Computed values

optB88-vdW//rev-vdW-DF2 run on dissociation of Zn(C₂H₅)₂* into Zn(C₂H₅)* and C₂H₅* on the Mo(110) surface precovered with C₂H₅ at 3.6 nm⁻², supercell area of 1.12 nm² (remark: the same calculation in rev-vdW-DF2 missed its lab check on clean surfaces' barriers; the layer rearranges into a higher form than its reference, and a lower one may exist) finished: energy of the transition state relative to the gas-phase reactant = -1.48 eV, energy of the transition state less that on the clean surface, both relative to the gas = 0.21 eV
r2SCAN+rVV10//rev-vdW-DF2 run on elementary step Si₂H₆(ad) → SiH₃SiH₂(ad) + H(ad) on acac-modified Ru(0001) (ligand density 2.5 nm⁻²), 1.59 nm² cell, acac: acetylacetonate (remark: the same calculation in rev-vdW-DF2 missed its lab check on clean surfaces' barriers; any barrier to entering the layer is left out; the top lies below the separated reactants or products) finished: energy of the transition state relative to the gas-phase reactant = -4.98 eV
optB88-vdW//rev-vdW-DF2 run on the reaction Ir(acac)(CO)2* → Ir(CO)2* + acac* on Ir(211) precovered with 7.7 O per nm², 1.82 nm² cell, acac: acetylacetonate (remark: the same calculation in rev-vdW-DF2 missed its lab check on clean surfaces' barriers) finished: energy of the transition state relative to the gas-phase reactant = -0.53 eV, energy of the transition state less that on the clean surface, both relative to the gas = 3.68 eV
optB88-vdW//rev-vdW-DF2 run on H₂O₂* → 2 OH* on CH₂CHCH₂-precovered Rh(111) (3.0 CH₂CHCH₂/nm²), supercell area of 1.01 nm² (remark: the same calculation in rev-vdW-DF2 missed its lab check on clean surfaces' barriers; any barrier to entering the layer is left out) finished: energy of the transition state relative to the gas-phase reactant = -0.61 eV